First-principles data

NiMgAs (No. 216), same cell size and shape as NiZnAs / PET-OMat-S (machine-learned potential) / longitudinal speed of sound in a polycrystal: 5.673 km/s / transverse speed of sound in a polycrystal: 2.937 km/s / elastic Debye temperature: 394.4 K
CrTa4NbC6 (P2/m) / r2SCAN meta-GGA / longitudinal speed of sound in a polycrystal: 7.026 km/s / transverse speed of sound in a polycrystal: 4.215 km/s / elastic Debye temperature: 626.1 K
Ti2Co7 (No. 69) / GGA-PBEsol / longitudinal speed of sound in a polycrystal: 6.139 km/s / transverse speed of sound in a polycrystal: 2.972 km/s / elastic Debye temperature: 441.3 K
VCrB4 (Pmma) / GGA-PBEsol / longitudinal speed of sound in a polycrystal: 10.27 km/s / transverse speed of sound in a polycrystal: 6.318 km/s / elastic Debye temperature: 1058 K